Simulation summary

When the (10-10) facet of BaZrO3 (R-3c, rhombohedral) (film thickness 5.1 Å) is calculated with PET-OMAD-S (machine-learned potential), the surface energy σ is 1.23 J/m^2.